compound	system	theory	remark	distance from Zn to its nearest atom [Å]
one additional Zn atom in an amorphous SiO2 network carrying one OH group per six Si atoms	charge +1, mean over cells' lowest sites	DFT (r2SCAN)	this method missed its lab check; the glass is a bond-switching model	2.11